crystal, symmetry, case, theory, remark, result
W-Mo compound WMo5, "Cmmm, no. 65", -, DFT-r2SCAN, -, electronic density of states near the Fermi level (within about 0.2 eV) 0.538 states/eV per atom
Ga3Al2N4Sb, "R3m, no. 160", -, DFT (LDA), doubtful, electronic density of states near the Fermi level (within about 0.2 eV) 0.137 states/eV per atom
hafnium nickel silicide (HfNi2Si2), "I4/mmm, no. 139", under 10 GPa pressure, DFT-HSE06, -, electronic density of states near the Fermi level (within about 0.2 eV) 0.331 states/eV per atom
LaAuSeTe, "R-3m, no. 166", -, DFT-r2SCAN, -, electronic density of states near the Fermi level (within about 0.2 eV) 0.027 states/eV per atom
HfZnGa2, P4/mmm, -, DFT-HSE06, -, electronic density of states near the Fermi level (within about 0.2 eV) 0.256 states/eV per atom; average Fermi velocity 8.588 10⁵ m/s; Hill shear modulus 69.57 GPa; E_Hill 172.4 GPa; C11 198.7 GPa; C12 62.30 GPa
cobalt silver telluride (CoAgTe4), "P2/m, no. 10", under 1 GPa pressure, DFT-r2SCAN, -, electronic density of states near the Fermi level (within about 0.2 eV) 0.414 states/eV per atom
Y2CuAu, Fm-3m, on the lattice of Y2CuGa, OFR2, -, electronic density of states near the Fermi level (within about 0.2 eV) 0.559 states/eV per atom; average Fermi velocity 4.893 10⁵ m/s
yttrium indium nitride (Y2InN), "R-3m, no. 166", -, SG4, -, electronic density of states near the Fermi level (within about 0.2 eV) 0.612 states/eV per atom; average Fermi velocity 4.019 10⁵ m/s